Computed values

[HSE06 on r²SCAN geometries] amorphous GaZnO_x (Ga/Zn = 1/5), O atom (bonded to 4 Zn; 2.88 Å from the defect) at an O vacancy with one H 2.4 Å away (charge -1; as H on metal; the missing O was bonded to 4 Zn; the metals nearest to the vacant site are Zn at 1.6 Å, Zn at 1.6 Å, Zn at 1.8 Å, Zn at 2.3 Å and Zn at 3.2 Å) (remark: such values missed their lab check; a learned potential made the glass; the structure isn't a minimum in HSE06; it may ionize in a larger cell; metals trap two of the electrons, and in HSE06 such forms are almost never as stable as charge +1): quadrupole coupling C_Q of ¹⁷O = -2.11 MHz
[LAK on r²SCAN geometries] amorphous Ga-Zn oxide (Ga:Zn = 5:1), O atom (bonded to 3 Ga and 1 Zn; 3.73 Å from the defect) at interstitial H (charge +1; as a hydroxyl; nearest metals Ga at 2.3 Å, Ga at 2.5 Å, Zn at 2.6 Å, Ga at 2.6 Å and Zn at 3.1 Å) (remark: such values missed their lab check; a learned potential made the glass): quadrupole coupling C_Q of ¹⁷O = 2.22 MHz
[LAK on r²SCAN geometries] amorphous In-Ga-Zn-O (In:Ga:Zn = 1:4:1), O atom (bonded to 1 In, 1 Ga and 2 Zn; 3.96 Å from the defect) at an O vacancy holding one H (charge +1; as H on metal; the missing O was bonded to 1 In, 1 Ga and 1 Zn; nearest metals Ga at 1.9 Å, In at 2.1 Å, Zn at 2.2 Å, Ga at 3.5 Å and Zn at 3.6 Å) (remark: such values missed their lab check; a learned potential made the glass): quadrupole coupling C_Q of ¹⁷O = -1.86 MHz
[HSE06 on r²SCAN geometries] amorphous In-Zn oxide (In:Zn = 1:3), O atom (bonded to 1 In and 3 Zn; 3.95 Å from the defect) at an O vacancy holding two H (charge +2; as one H on metal and a hydroxyl; the missing O was bonded to 3 In and 1 Zn; nearest metals Zn at 1.7 Å, In at 2.0 Å, In at 2.6 Å, In at 3.0 Å and In at 3.6 Å) (remark: such values missed their lab check; a learned potential made the glass): quadrupole coupling C_Q of ¹⁷O = -0.70 MHz
[LAK on r²SCAN geometries] amorphous InGaO_x (In/Ga = 3/1), O atom (bonded to 2 In and 1 Ga at 1.84 to 2.14 Å), undefected host, quenched structure no. 8 (remark: such values missed their lab check; a learned potential made the glass): quadrupole coupling C_Q of ¹⁷O = 5.73 MHz
[LAK on r²SCAN geometries] amorphous InZnO_x (In/Zn = 2/1), O atom (bonded to 3 In and 1 Zn at 1.97 to 2.27 Å), undefected host, quenched structure no. 4 (remark: such values missed their lab check; a learned potential made the glass): quadrupole coupling C_Q of ¹⁷O = -2.04 MHz
[LAK on r²SCAN geometries] amorphous InZnO_x (In/Zn = 1/2), O atom (bonded to 2 In and 2 Zn; 2.93 Å from the defect) at an O vacancy (charge 0; the missing O was bonded to 1 In and 3 Zn; nearest metals Zn at 1.7 Å, In at 2.4 Å, Zn at 2.4 Å, Zn at 2.7 Å and Zn at 3.0 Å) (remark: such values missed their lab check; a learned potential made the glass): quadrupole coupling C_Q of ¹⁷O = -1.64 MHz
[r2SCAN] amorphous InGaO_x (In/Ga = 1/2), O atom (bonded to 2 In and 1 Ga; 2.97 Å from the defect) at an O vacancy with one H 2.7 Å away (charge -1; as H on metal; the missing O was bonded to 1 In and 2 Ga; the metals nearest to the vacant site are Ga at 0.8 Å, In at 2.3 Å, Ga at 2.8 Å, Ga at 3.2 Å and Ga at 3.5 Å) (remark: such values missed their lab check; a learned potential made the glass; metals trap two of the electrons, and in HSE06 such forms are almost never as stable as charge +1; the sign means little, as η is near 1): quadrupole coupling C_Q of ¹⁷O = 4.68 MHz, field-gradient asymmetry η = 0.99
[HSE06 on r²SCAN geometries] amorphous InGaO_x (In/Ga = 2/1), O atom (bonded to 4 In; 3.99 Å from the defect) at an O vacancy (charge 0; the missing O was bonded to 2 In and 1 Ga; nearest metals Ga at 1.6 Å, In at 1.9 Å, In at 2.6 Å, Ga at 3.1 Å and In at 3.6 Å) (remark: such values missed their lab check; a learned potential made the glass): quadrupole coupling C_Q of ¹⁷O = 3.26 MHz
[LAK on r²SCAN geometries] amorphous GaZnO_x (Ga/Zn = 2/1), O atom (bonded to 2 Ga and 2 Zn; 2.88 Å from the defect) at interstitial H (charge -1; as a hydroxyl; nearest metals Ga at 2.2 Å, Ga at 2.2 Å, Zn at 2.4 Å, Ga at 2.9 Å and Ga at 3.1 Å) (remark: such values missed their lab check; a learned potential made the glass; metals trap two of the electrons): quadrupole coupling C_Q of ¹⁷O = 2.41 MHz
[LAK on r²SCAN geometries] amorphous In-Ga-Zn-O (In:Ga:Zn = 1:3:2), O atom (bonded to 1 In, 1 Ga and 2 Zn at 1.90 to 2.33 Å), undefected host, quenched structure no. 6 (remark: such values missed their lab check; a learned potential made the glass): quadrupole coupling C_Q of ¹⁷O = 4.36 MHz
[HSE06 on r²SCAN geometries] amorphous GaZnO_x (Ga/Zn = 1/2), O atom (neighbours Ga at 1.80 Å (which has 4 O), Zn at 1.90 Å (4 O), Zn at 1.98 Å (4 O); 3.23 Å from the defect) at an O vacancy holding one H (charge +1; as H on metal; the missing O was bonded to 2 Ga and 1 Zn; nearest metals Ga at 2.1 Å, Zn at 2.3 Å, Ga at 2.4 Å, Ga at 3.0 Å and Zn at 3.2 Å) (remark: such values missed their lab check; a learned potential made the glass; includes a lasting rearrangement of the glass): quadrupole coupling C_Q of ¹⁷O = 3.56 MHz, field-gradient asymmetry η = 0.54